Q: What does PW6B95-D3(BJ)//ωB97X-D3(BJ) give for the encounter complex in the gas-phase protolytic reaction of Mo(OH)2Cl3 with H2O yielding Mo(OH)3Cl2 and HCl (spin multiplicity 2) (remark: not checked against measurements)?
A: The enthalpy at 298 K relative to the separated reactants is -57.2 kJ/mol.

Q: What does PBE0-D3(BJ)//ωB97X-D3(BJ) give for the product complex of the gas-phase protolysis Hf(N(CH3)2)4 + H2O2 → Hf(N(CH3)2)3(OOH) + HN(CH3)2 (singlet) (remark: not checked against measurements)?
A: The enthalpy at 298 K relative to the separated reactants is -142.1 kJ/mol.

Q: What does ωB97M-V//ωB97X-D3(BJ) give for an intermediate of the gas-phase ligand exchange IrCl(CO)3 + SiH(CH3)3 → IrH(CO)3 + SiCl(CH3)3 (singlet, whose only reacting bonds are the old Ir-Cl and the new Ir-H) (remark: not checked against measurements)?
A: The enthalpy at 298 K relative to the separated reactants is -68.7 kJ/mol.

Task: estimate the r²SCAN-D4//ωB97X-D3(BJ) result for the WH4F2···AlH2F product complex formed by gas-phase ligand exchange between WH3F3 and AlH3 (total electron spin 0) (remark: not checked against measurements).
Answer: enthalpy at 298 K relative to the separated reactants -249.3 kJ/mol

Task: estimate the ωB97M-V//ωB97X-D3(BJ) result for an intermediate in the gas-phase ligand-exchange reaction Mo(CH3)2Cl2 + Al(CH3)3 → Mo(CH3)3Cl + Al(CH3)2Cl (S = 1, with both the original and the newly formed bonds) (remark: not checked against measurements).
Answer: enthalpy at 298 K relative to the separated reactants -76.7 kJ/mol

Q: What does ωB97M-V//ωB97X-D3(BJ) give for the reactant complex of the gas-phase ligand exchange MoOCl3 + Al(C2H5)3 → MoO(C2H5)Cl2 + Al(C2H5)2Cl (doublet) (remark: not checked against measurements)?
A: The enthalpy at 298 K relative to the separated reactants is -45.4 kJ/mol.

Task: estimate the ωB97M-V//ωB97X-D3(BJ) result for the SiH2BrN(CH3)2···BHBr2 product complex formed by gas-phase ligand exchange between SiH3N(CH3)2 and BBr3 (total electron spin 0) (remark: not checked against measurements).
Answer: enthalpy at 298 K relative to the separated reactants -153.8 kJ/mol

Task: estimate the r²SCAN-D4//ωB97X-D3(BJ) result for the reactant complex of the gas-phase abstraction Ir(EtCp)(CO)2 + H → Ir(cyclo[C(CHCH3)CHCHCHCH])(CO)2 + H2 (doublet) (remark: not checked against measurements).
Answer: enthalpy at 298 K relative to the separated reactants -120.0 kJ/mol

Q: What does PW6B95-D3(BJ)//ωB97X-D3(BJ) give for an intermediate in the gas-phase ligand-exchange reaction PtF6 + SiH2I2 → PtF5I + SiH2FI (triplet, whose only reacting bonds are the old Pt-F and the new Si-F) (remark: not checked against measurements; strong spin-orbit coupling is left out)?
A: The enthalpy at 298 K relative to the separated reactants is -301.5 kJ/mol.

Q: What does r²SCAN-D4//ωB97X-D3(BJ) give for the reactant complex of the gas-phase silylation CuI + Si2Cl6 → Cu(SiCl3) + SiCl3I (singlet) (remark: not checked against measurements)?
A: The enthalpy at 298 K relative to the separated reactants is -89.3 kJ/mol.

Task: estimate the r²SCAN-D4//ωB97X-D3(BJ) result for the reactant complex of the gas-phase silylation MoH2Cp2 + Si2Cl6 → MoH(SiCl3)Cp2 + SiHCl3 (singlet) (remark: not checked against measurements).
Answer: enthalpy at 298 K relative to the separated reactants -13.4 kJ/mol

Q: What does PBE0-D3(BJ)//ωB97X-D3(BJ) give for the reactant complex of the gas-phase insertion MoHCp(CO)3 + SiH2 → Mo(SiH3)Cp(CO)3 (total electron spin 0) (remark: not checked against measurements)?
A: The enthalpy at 298 K relative to the separated reactants is -74.3 kJ/mol.

Task: estimate the r²SCAN-D4//ωB97X-D3(BJ) result for an intermediate of the gas-phase oxidative addition RhCl(PF3) + GeH4 → RhH(GeH3)Cl(PF3) (triplet, with both the old and the new bonds) (remark: not checked against measurements).
Answer: enthalpy at 298 K relative to the separated reactants -76.4 kJ/mol

Q: What does PW6B95-D3(BJ)//ωB97X-D3(BJ) give for the prereaction complex for the ligand exchange Pt(CH2CHCH2)2(g) + Ga(CH3)3(g) → Pt(CH2CHCH2)(CH3)(g) + Ga(CH2CHCH2)(CH3)2(g) (total electron spin 0) (remark: not checked against measurements)?
A: The enthalpy at 298 K relative to the separated reactants is -40.2 kJ/mol.

Q: What does PBE0-D3(BJ)//ωB97X-D3(BJ) give for the reactant complex of the gas-phase ligand exchange BH(CH3)2 + BH3 → BH2CH3 + BH2CH3 (total electron spin 0) (remark: not checked against measurements)?
A: The enthalpy at 298 K relative to the separated reactants is -158.8 kJ/mol.

Q: What does PW6B95-D3(BJ)//ωB97X-D3(BJ) give for the reactant complex of the gas-phase abstraction Ru(EtCp)(dmpd) + F → Ru(cyclo[C(CH2CH2)CHCHCHCH])(dmpd) + HF (doublet; dmpd: 2,4-dimethylpentadienyl) (remark: not checked against measurements)?
A: The enthalpy at 298 K relative to the separated reactants is -242.3 kJ/mol.